First-principles data

Compound & Symmetry & System & Method & Remark & Result \\
\hline
rutile MgF2 & P42/mnm & Cl on F's site & r²SCAN with HSE06 band edges & an unsure finite-size correction; the carriers may be the host's own; a charge may not be stable; the host's gap may be too narrow & transition level above valence band (+2/+1) 0.60 eV; transition level below conduction band (+2/+1) 8.87 eV \\
a-InGaZnO$_4$ (low density, 4.75 g/cc) & - & O atom (neighbours Ga at 1.84 Å (which has 4 O), Zn at 2.02 Å (4 O), In at 2.09 Å (6 O)), pristine, quenched model 3 & r²SCAN & not checked against measurements; a learned potential made the glass & initial-state O 1s binding-energy shift (relative to its element's mean in the defect-free film) -0.16 eV \\
6-atom rhodium nucleus on the clean RuO$_2$(110) surface & - & most stable cluster geometry obtained, surface reaction not included & PBEsol & the same calculation in r2SCAN+rVV10 missed its lab check; includes a change of the slab's own moment; the slab's magnetism may be an artefact & binding energy per atom against isolated adatoms (positive if bound) 1.20 eV; energy to detach one atom as an isolated adatom 1.01 eV \\
F-terminated α-cristobalite SiO$_2$(101) surface (4.9 F/nm²) after replacement of 2.5 O atoms per nm² with 2 F each & - & reaction O(surface) + F2(g) → 2 F(surface) + 1/2 O2(g), 1.63 nm² surface cell & HSE06//r²SCAN+rVV10 & not checked against measurements & mean reaction energy (from zero up to this coverage) -3.94 eV \\
amorphous Al2O3 with 7.2 OH per nm² & - & reaction C2H5O* + H2O → EtOH + OH* at a full inhibitor layer of ethanol (bound by EtOH + OH* → C2H5O* + H2O; 5.4 per nm²), 1.11 nm² cell, gas at 10 Pa & transition-state theory on ωB97M-V//r²SCAN+rVV10 & r2SCAN+rVV10 missed its lab check on layers' densities and losses; one patch of a glass that a learned potential made; the reference surface relaxed to a lower form; the slab has a lower form & Arrhenius activation energy of the reaction from the adsorbed state (250 °C) 0.83 eV; log10 of the rate constant of the reaction from the adsorbed state in s⁻¹ (250 °C) 4.3; log10 of the reverse rate constant in s⁻¹ (250 °C) 11.2; log10 of the reaction probability per collision (250 °C) -4.7 \\
initially bare Ru(0001), after adsorbing 5.3 F per nm² & - & removal of one surface atom as Ru(g), 0.76 nm² cell & rev-vdW-DF2//r²SCAN+rVV10 & not checked against measurements; an upper bound & removal energy (at the easiest site found, with any ligands taken from the surface) 7.79 eV \\
isolated Mo atom on suspended defect-free single-layer 2H-MoS$_2$, strained 4% biaxially in tension & - & at the transition state for crossing the sheet & r²SCAN+rVV10 & - & distance from the sheet's mid-plane 0.39 Å; Bader charge of Mo 1.14 e; Hirshfeld moment of Mo 0.00 μB; net spin moment 0 μB; shortest Mo-S distance 2.38 Å; shortest Mo-Mo distance 2.48 Å \\
m-zirconium(IV) oxide & - & Al-H pair (Al$_\text{Zr}$–H$_\text{i}$), C1 geometry, q = -2 & HSE06 at r²SCAN's lattice & - & bond length H-Zr (the shortest at the defect, 72-site cell, one k-point) 1.951 Å; mean distance from Al to 4 O neighbours (for the defect's Al, 72-site cell, one k-point) 1.878 Å \\